hydroxylated (1̄11) surface of monoclinic HfO₂ with 2.3 terminal and 2.3 bridging OH groups per nm², Hf atom (in C8H13HfO; bonded to O and 6 C, and to 2 O of the surface) of the adsorbed product of the step O-H* + Hf(MeCp)2Me(OMe) → O-Hf(MeCp)Me(OMe)* + MeCpH, coverage 0.76 per nm² by r2SCAN ΔSCF on r2SCAN+rVV10 geometries (remark: not checked against measurements; the product may have lower forms; less sure for a transition metal in a compound) → core-level Hf 4f7/2 binding-energy shift (relative to Hf bonded to O and 11 C in gaseous Hf(MeCp)2Me(OMe)) 0.18 eV, initial-state part of the Hf 4f7/2 shift (relative to Hf bonded to O and 11 C in gaseous Hf(MeCp)2Me(OMe)) 0.99 eV, final-state (screening) part of the Hf 4f7/2 shift (relative to Hf bonded to O and 11 C in gaseous Hf(MeCp)2Me(OMe)) -0.81 eV
OSG network (SiCOH) of composition Si₂₂C₂₂O₃₃H₆₆ with as many CH3 groups as silicon atoms, reaction Si-O + NH3 → Si-NH2 + H-O of one molecule with one Si-O bond, at one 1.63 Å bond picked as typical, with the attacked Si bonded to 3 O and 1 C, and the leaving O to 2 Si at an angle of 148° to the bond by rev-vdW-DF2 on r2SCAN+rVV10 geometries (remark: the same calculation in r2SCAN+rVV10 missed its lab check on reaction energies; the glass is a bond-switching model) → reaction energy (from the free gas and the empty glass, negative if favourable) 0.58 eV
amorphous In-Ga oxide (In:Ga = 1:2), O atom (bonded to 3 Ga; to 1 In and 3 Ga without the defect; 3.55 Å from the defect) at an O vacancy (charge +2; the missing O was bonded to 1 In and 2 Ga; nearest metals Ga at 1.7 Å, Ga at 1.9 Å, In at 2.2 Å, In at 3.2 Å and Ga at 3.5 Å) by r²SCAN (remark: not checked against measurements; a learned potential made the glass; without the cell's charged background, about 0.2 eV higher per unit of positive charge; with the core hole its sign may differ) → initial-state O 1s binding-energy shift (relative to its element's mean in the defect-free film) 0.05 eV, initial-state O 1s binding-energy shift (relative to the same atom without the defect) 0.19 eV
peracetic acid oxidation of the Ge–Ge bond of the Ge model cluster GeHF₂–GeH₃ in water, 3 further explicit waters, etchant at 1 mol/L, multistep oxidation by ωB97M-V/SMD//B3LYP-D4 (remark: this method missed its lab check) → Gibbs energy of the reactant complex relative to the separated reactants (25 °C) 20.1 kJ/mol, Gibbs energy of the intermediate relative to the separated reactants (adduct, 25 °C) 46.9 kJ/mol, Gibbs energy of the second transition state relative to the separated reactants (2 Ge-O bonds form, Ge-Ge breaks and O-O breaks, 25 °C) 115.6 kJ/mol, Gibbs energy of the product complex relative to the separated reactants (25 °C) -360.8 kJ/mol
the reaction Ti(N(CH3)2)(NH2)* → Ti(N(CH3)2)* + NH2* on N/Ti-terminated TiN(100) by optB88-vdW//rev-vdW-DF2 (remark: this method puts whole depositions too far uphill) → reaction energy (each species adsorbed separately) 1.91 eV
polar orthorhombic (Pca21) Hf0.5Zr0.5O2 with Mg on 3.12% of the cation sites and compensating vacancies on 1.56% of the O sites, (001) film at -2% biaxial strain, one quasi-random Zr16Hf15MgO63 cell by r2SCAN+rVV10 → mean Born effective charge of Mg 2.25 e, mean Born effective charge of Hf 5.21 e, mean Born effective charge of Zr 5.31 e, mean Born effective charge of O -2.63 e
aqueous cleavage of the Si-O bond of Si(CH2Cl)(OH)2-OSiH3 (a cluster model of a low-k film or a silane's monolayer) by HF, 3 further explicit waters, etchant at 1 mol/L, associative path by ωB97M-V/C-PCM//B3LYP-D4 (remark: this method missed its lab check; in ωB97M-V/SMD it lies below a neighboring minimum, so is no barrier from that side) → Gibbs energy of the second transition state relative to the separated reactants (H transfer, 25 °C) 44.5 kJ/mol, Gibbs energy of the third transition state relative to the separated reactants (Si-O breaks, 25 °C) 39.7 kJ/mol
gaseous Mo(CO)2(NO), name: dicarbonyl(nitrosyl)molybdenum by ωB97M-V//ωB97X-D3(BJ) → Mo 4d share of the extra electron's orbital in the relaxed anion 30 %, O 2p share of the extra electron's orbital in the relaxed anion 26 %, N 2p share of the extra electron's orbital in the relaxed anion 17 %, C 2p share of the extra electron's orbital in the relaxed anion 12 %, share of the extra electron's orbital in the relaxed anion that lies outside the free atoms' occupied shells 7 %, root-mean-square radius of the extra electron's orbital in the relaxed anion 2.1 Å
rhombohedral YOF (R-3m), Mo on Y's site by r2SCAN with HSE06 band edges (remark: less sure for a partly filled d or f shell; a charge may not be stable; the carriers may be the host's own; the host's gap may be too narrow) → transition level above valence band (-2/-3) 6.61 eV, transition level below conduction band (-2/-3) 0.03 eV
the gas-phase dissociative ionization e⁻ + SbOF → SbF + O⁺ + 2 e⁻ by PBE0-D3(BJ)//ωB97X-D3(BJ) (remark: not checked against measurements) → thermochemical threshold energy at 0 K 18.33 eV
cubic aluminium (Al) (Fm3̄m), in shear on (001) along [110], other stresses relaxed by r²SCAN (remark: past the first instability in r2SCAN) → distance between the Al-Al neighbours that the load stretches most (at 21% shear strain) 3.110 Å, distance between the Al-Al neighbours that the load stretches most (at 22.5% shear strain) 3.135 Å, distance between the Al-Al neighbours that the load stretches most (at 24.5% shear strain) 3.170 Å, distance between the Al-Al neighbours that the load stretches most (at 28% shear strain) 3.231 Å
isolated neutral Na–Ti atom pair, lowest electronic state found, relative to the separate atoms by scalar-relativistic Hartree-Fock (remark: not checked against measurements) → interaction energy (0.9 Å apart) 89.79 eV, interaction energy (1 Å apart) 62.62 eV, interaction energy (1.1 Å apart) 42.70 eV, interaction energy (1.2 Å apart) 28.91 eV, interaction energy (1.3 Å apart) 19.48 eV, interaction energy (1.4 Å apart) 13.39 eV
gaseous NbF2Cl2, name: dichlorodifluoroniobium by binary-encounter-Bethe (BEB) theory on Hartree-Fock orbitals with an ωB97M-V threshold (remark: not checked against measurements; Hartree-Fock's electronic state may differ from DFT's) → total electron-impact ionization cross section at 70 eV 11.0 Å², total electron-impact ionization cross section at 100 eV 11.1 Å², total electron-impact ionization cross section at 200 eV 9.29 Å², total electron-impact ionization cross section at 500 eV 5.70 Å², total electron-impact ionization cross section at 1000 eV 3.53 Å²
amorphous Si3N4 with 4.3 NH2 and 4.3 NH per nm², bis(tert-butylimido)bis(dimethylamido)molybdenum adsorbed on a full inhibitor layer of acetic acid (bound by AcOH + NH2* → C2H3O2* + NH3; 4.3 per nm²), 1.16 nm² cell by HSE06-D3(BJ)//r2SCAN+rVV10 (remark: not checked against measurements; crowded by its periodic images; one patch of a glass that a learned potential made; the slab has a lower form) → molecular adsorption energy (negative if bound) -0.98 eV
gas-phase dissociative ionization e⁻ + EtSH → CH3CH2S⁺ (rearranged) + H + 2 e⁻, parent molecule: ethanethiol by CCSD(T)//ωB97X-D3(BJ) (remark: not checked against measurements) → thermochemical threshold energy at 0 K 10.89 eV
wurtzite GaN with Li on 2.08% of the cation sites and Si on 4.17% of the cation sites, stress-free, one quasi-random Ga45Si2LiN48 cell by r2SCAN+rVV10 (remark: not checked against measurements) → static permittivity perpendicular to c (at fixed strain) 9.60, static permittivity along c (at fixed strain) 10.62
molybdenum (110) surface, bare before adsorption, with 10.7 × 10¹⁴ S atoms/cm² adsorbed, 0.84 nm² cell by r2SCAN+rVV10 → number of broken back bonds in the cell 0.0
cubic elemental tantalum (Ta) (Im3̄m), in shear on (123) along [11-1], other stresses relaxed by r²SCAN → distance between the Ta-Ta neighbours that the load stretches most (at 0% shear strain) 3.303 Å, distance between the Ta-Ta neighbours that the load stretches most (at 1.4% shear strain) 3.319 Å, distance between the Ta-Ta neighbours that the load stretches most (at 3.5% shear strain) 3.344 Å, distance between the Ta-Ta neighbours that the load stretches most (at 7% shear strain) 3.386 Å, distance between the Ta-Ta neighbours that the load stretches most (at 8.8% shear strain) 3.407 Å, distance between the Ta-Ta neighbours that the load stretches most (at 9.6% shear strain) 3.417 Å
pristine ruthenium (0001) substrate, surface Ru atom (bonded to 9 Ru, and to Si of the adsorbate; 0.1 Å above the adsorbate-free surface's top heavy atom; one of 2 alike) beside the adsorbed product of the step SiMe3* → SiMe2* + Me* (earlier: SiMe3(NMe2) dissociates at its bond to NMe2), coverage 0.99 per nm² by PBEsol ΔSCF on r2SCAN+rVV10 geometries (remark: its lab check passed, but had no case like this; the product may have lower forms) → core-level Ru 3d5/2 binding energy (from the Fermi level, calibrated to one measured line) 279.56 eV, core-level Ru 3d5/2 binding-energy shift (relative to the substrate's own line) -0.43 eV
pristine C54 TiSi₂(001), surface Ti atom (bonded to H and 8 Si; level with the adsorbate-free surface's top heavy atom) beside intact adsorbed AlEt3, coverage 0.64 per nm² by PBEsol ΔSCF on r2SCAN+rVV10 geometries (remark: its lab check passed, but had no case like this; the thin slab distorts; the surface is metastable, as it has a lower form) → core-level Ti 2p3/2 binding-energy shift (relative to the substrate's own line) 0.46 eV
gas-phase DEA reaction ZrF₄ + e⁻ → ZrF₃ + F⁻ by CCSD(T)//ωB97X-D3(BJ) (remark: not checked against measurements) → thermochemical threshold energy at 0 K 3.41 eV
Ti(NMe2)4 adsorbed on Si(100)-(2×1), with one F on each dimer atom, coverage 0.85 per nm², reacted: split into TiC6H18N3F (with F from the surface, unbound) and C2H6N (on Si), 1 Ti-N bond opened by ωB97M-V//r2SCAN+rVV10 (remark: not checked against measurements; other products may be lower) → reactive adsorption energy from the gas (negative if exothermic) -1.87 eV
gas-phase reaction TiF(OMe)3 → TiF(OMe)2 + OMe by a collision-limit estimate on ωB97M-V//PBE0-D3(BJ) (remark: not checked against measurements; unsure, as CCSD(T) disagrees) → log10 of an upper bound on the high-pressure rate constant in s⁻¹ (200 °C) -21.6, log10 of an upper bound on the high-pressure rate constant in s⁻¹ (300 °C) -14.3, log10 of an upper bound on the high-pressure rate constant in s⁻¹ (400 °C) -9.2
cubic diamond (carbon), substitutional aluminum impurity (Al_{C}), charge -1, no free-carrier scattering, 1e20 defects/cm³ by r2SCAN + T-matrix and Boltzmann transport (remark: this method missed its lab check on dopants that give free carriers) → lattice thermal conductivity at 300 K (free paths limited by boundaries to 20 nm) 61.6 W/(m K), lattice thermal conductivity at 300 K (free paths limited by boundaries to 100 nm) 166 W/(m K), lattice thermal conductivity at 300 K (free paths limited by boundaries to 1000 nm) 361 W/(m K)
amorphous ZrO2 between Pt(111) electrodes, Zr atom (bonded to 6 O at 2.00 to 2.27 Å; 3.9 Å into the amorphous ZrO2 from the electrode's outer plane) in a stack by LAK ΔSCF on r2SCAN geometries (remark: atoms' shifts narrowly missed their lab check; one small model of the interface; the oxide's binding energies are probably too high) → difference of the Zr 3d binding energy from that of gaseous ZrF4 (the solid's counted from the Fermi level, and the gas's from the vacuum level) -9.51 eV
InGaZnO₄ in a low-density amorphous state at 5.24 g/cm³, O atom (bonded to 1 In, 1 Ga and 1 Zn; 3.74 Å from the defect) (the higher in coupling of 2 such) at an O vacancy holding one H (charge +1; as H on metal; the missing O was bonded to 1 Ga and 2 Zn; nearest metals Ga at 1.9 Å, Zn at 2.1 Å, Zn at 2.2 Å, Zn at 3.0 Å and Ga at 3.0 Å) by LAK on r2SCAN geometries (remark: such values missed their lab check; a learned potential made the glass; includes a lasting rearrangement of the glass) → quadrupole coupling C_Q of ¹⁷O 4.52 MHz
an O vacancy near the interface of amorphous SiO2 on amorphous InGaZnO4, 0.1 Å into the amorphous SiO2 from interface 2, at a site bonded to 2 In + 1 Si by HSE (remark: one site in one model; a metastable level; this method missed its lab check) → transition level above valence band of amorphous InGaZnO4 (+1/0) 1.33 eV, transition level below conduction band of amorphous InGaZnO4 (+1/0) 1.30 eV, transition level above valence band of amorphous SiO2 (+1/0) 2.48 eV, transition level below conduction band of amorphous SiO2 (+1/0) 5.00 eV
aqueous binding of SO₄²⁻ to [Pb(H₂O)₆]²⁺ yielding [Pb(SO₄)(H₂O)₃] + 3 H₂O, ligand, in any protonation state: sulfate by ωB97M-V/C-PCM//B3LYP-D4 with no outer waters (remark: the same calculation in ωB97M-V/SMD missed its lab check) → log10 of the binding constant at 25 °C 15.9
wurtzite zinc monoxide (P6₃mc), gold-for-zinc substitution (Au_{Zn}) by DD-RSH-CAM → distance from the Au atom to its nearest neighbour, O (charge -1) 2.06 Å, displacement of the Au atom from the lattice site (charge -1) 0.69 Å
hydroxylated β-Ga2O3(010), with 5.8 terminal OH and 5.8 bridging OH per nm², etch step *Ga + *OH + HF(g) → *Ga-F + H2O(g) (HF turning OH into H2O), 1.37 nm² cell by HSE06-D3(BJ)//r2SCAN+rVV10 (remark: not checked against measurements; a better way to the gas may need less) → overall barrier (largest rise from any state to a later one, desorption included) 1.04 eV
reaction WCp2* → W(Cp)* + (Cp)* on W(110) by rev-vdW-DF2 (remark: this method missed its lab check) → activation barrier from the adsorbed reactant 0.92 eV
SiO₂(101) in the α-cristobalite phase functionalized with Si-H groups at 4.9 nm⁻², reaction BuSH → SBu* + H* (by S-H scission, opening one of the surface's Si-O bonds; BuSH = butanethiol), 1.63 nm² cell, gas at 10 Pa by transition-state theory on r2SCAN+rVV10 (remark: this method missed its lab check on sticking probabilities; with estimated vibrations) → log10 of the prefactor of the reaction from the adsorbed state in s⁻¹ (250 °C) 11.7, log10 of the rate constant of the reaction from the adsorbed state in s⁻¹ (250 °C) -5.3